r2SCAN+D3(BJ) run on HgO (P3221), P substituting for O, 1 in 12 finished: total spin moment ms of the cell = 1 Bohr magnetons, largest atomic spin magnetic moment = 0.359 Bohr magnetons
EAM (force field) run on Fe5Pt4Pd (P4/mmm), (110) surface, 7.6 Å film finished: surface energy = 2.5 J m-2
LDA run on MgZn3O4 (Cc), Ga on the Zn site (site 3 of 3), 1 out of 12 (remark: doubtful: it includes the strain energy of another functional's geometry) finished: substitution energy E_sub = -0.1 eV
r2SCAN+SOC run on La6PtSe3S2 (P-1) finished: mean density of states in a window of roughly ±0.4 eV centred on EF = 0.571 states/eV per atom
mBEEF run on LaAuCu4 (F-43m) finished: mean density of states in a window of roughly ±0.4 eV centred on EF = 0.459 states/eV per atom
r2SCAN run on GaAlSb2 (C222) finished: ΔHf = 0.1 eV/atom
SG4 run on Sc3Rh2Al (P4/mmm), (101) surface, 12.3 Å film finished: work function = 3.5 eV
LDA run on MoIr(101) (P4/mmm), 8.9 Å thick layer finished: mean density of states in a window of roughly ±0.2 eV centred on EF = 0.865 states/eV per atom